1. intermetallic MnAu3, (0001)-oriented film, about 9 Å thick, with Pd for the outermost Au: HSE06 theoretical band gap E_g 0.00 eV
2. hafnium zirconium tungsten nitride (HfZr2W3N6) [#143]: PBEsol theoretical band gap E_g 0.00 eV